* ScTeCl, sheet, +3.6% uniaxial strain in its plane, at right angles to a shortest lattice vector, other dimensions held: DFT-LDA mean nearest-neighbor separation 2.415 Å, geometric thickness (center to center of the outermost atoms) 5.515 Å, minimum first-shell distance around Te 2.781 Å, longest Te bond length in the first coordination shell 2.787 Å
* tetragonal InGaP2 [P-4m2, tetragonal], with the lattice vectors of InGaAs2: vdW-DF2 lowest q = 0 optical phonon frequency ν_opt (minus sign if imaginary) 70.57 cm-1